Calculated properties

Interstitial Al in Ge4SeS3 (P-1) (an ordered alloy) was studied in HSE06, where its r_min(Al–S), charge state q = +3 equals 2.25 Å and its r_min(Al–S), charge state q = +1 equals 2.25 Å.